## Tl3TaS4 in R3c
r2SCAN meta-GGA results
ρ: 5.98 g/cm^3
energy relative to the most stable decomposition products: 6 meV atom⁻¹
E_coh: 4.06 eV atom⁻¹